DFT results

We ran DFT (PBEsol) on ScAlN2 [P3m1, trigonal] and found that its lowest zone-center optical phonon frequency (negative if imaginary) is 209.4 cm^-1.
When fluorite-type PtGa2 [Fm-3m] is calculated with DFT-LDA, the electronic density of states near the Fermi level (within about 0.2 eV) is 0.394 states/eV per atom and the average band velocity magnitude at E_F is 10.18 10⁵ m/s.
When WSi [Pm-3m] is calculated with DFT (PBEsol), the calculated density is 12.61 g/cm3, the avg. NN distance r_NN is 2.627 Å, the unit-cell parameter a is 3.033 Å and the average W-site bond length (8 nearest neighbors) is 2.627 Å.
When AlBN2 [P3m1] (+2.4% biaxial strain in the (10-10) plane) is calculated with DFT (PBE), the ΔE vs. the undeformed cell is 15.00 meV atom⁻¹ and the mean in-plane stress (negative in compression) is 11.85 GPa.